Calculated properties

r2SCAN predicts that the (100) surface of Sc$_4$CP$_2$ in Pbam (film 12.9 angstroms in thickness) has a density of states within about 0.2 eV of the Fermi level of 0.755 states/eV per atom.
r2SCAN predicts that Y$_3$PBi$_2$ in P$\bar{3}$m1 has a density of states within about 0.2 eV of the Fermi level of 0.191 states/eV per atom.